First-principles data

According to HSE06, Ca4ScGa5O13 (I-4) has a computed VBM–CBM gap of 4.87 eV.
At the r²SCAN level, HfTiGe2O8 (I-4) (under 2 GPa pressure) shows a ΔV/V0 of -0.879 %.
According to WC, BeAg2GeTe4 (I-42m) (on the lattice of BeAg2SnTe4) has a density of states within about 0.2 eV of the Fermi energy of 0.331 states/eV per atom.
According to optB88-vdW, AlGe (Cmc21) has a density of states within about 0.2 eV of the Fermi energy of 0.163 states/eV per atom and an avg. Fermi velocity vF of 10.26 10⁵ m/s.